First-principles data

SnWO5 (space group Pmn21), -3% biaxial strain in the (010) plane; DFT (r2SCAN) (remark: doubtful); E_strained − E_unstrained: 36.93 meV per atom
GaAlO₃ (gallium aluminum oxide) (space group R3c), under biaxial strain of -0.5% in the (0001) plane; PET-MAD-S 1.6 (machine-learned potential); E_strained − E_unstrained: 0.741 meV per atom; average in-plane stress (tensile positive): -2.693 GPa
SnSi₃ (tin silicide) (space group P-4m2), +2.25% strain along [110], no Poisson relaxation; GFN1-xTB (tight binding); E_strained − E_unstrained: 4.076 meV per atom; axial stress under uniaxial loading (tensile positive): 2.361 GPa
Sb₂Se₃, sheet, ε_biax = -2% in plane; DFT (PBE); E_strained − E_unstrained: 3.163 meV per atom; mean in-plane stress (σ_xx + σ_yy)/2 (negative in compression): -0.590 N/m
Pt₃TeS₂Se₃, sheet, ε_biax = +1% in plane; GFN1-xTB (tight binding); E_strained − E_unstrained: 1.642 meV per atom; mean in-plane stress (σ_xx + σ_yy)/2 (negative in compression): 0.663 N/m
YScIn₂N₄ (yttrium scandium indium nitride) (space group Cm), under biaxial strain of -1% in the (100) plane; PET-MAD-S 1.6 (machine-learned potential); E_strained − E_unstrained: 3.213 meV per atom; average in-plane stress (tensile positive): -4.093 GPa
Sc-Mn-Al compound ScMn₄Al₈ (space group I4/mmm), [100] axis strained uniaxially by +1.5%; MACE-MPA-0 (machine-learned potential); E_strained − E_unstrained: 2.284 meV per atom; axial stress under uniaxial loading (tensile positive): 3.285 GPa
ZnGeN2 (space group P3m1), +2.4% biaxial strain in the (10-10) plane; DFT (PBE); E_strained − E_unstrained: 11.55 meV per atom; average in-plane stress (tensile positive): 6.298 GPa
GaAl₃O₆ (gallium aluminum oxide) (space group R-3), +3% strain along [0001], no Poisson relaxation; CHGNet 0.3.0 (machine-learned potential); E_strained − E_unstrained: 6.462 meV per atom; axial stress under uniaxial loading (tensile positive): 7.132 GPa
HgZnTe₂ (mercury zinc telluride) (space group P3m1), under biaxial strain of +1.5% in the (0001) plane; DFT (PBEsol); E_strained − E_unstrained: 3.282 meV per atom; average in-plane stress (tensile positive): 1.173 GPa
wurtzite InSb (space group P63mc), +1.6% uniaxial strain along [1-100]; PBE+D3; E_strained − E_unstrained: 1.470 meV per atom; axial stress under uniaxial loading (tensile positive): 0.850 GPa
WMoO6 (space group P21), +2% uniaxial strain along [100]; DFT (PBEsol); E_strained − E_unstrained: 1.659 meV per atom; axial stress under uniaxial loading (tensile positive): 2.072 GPa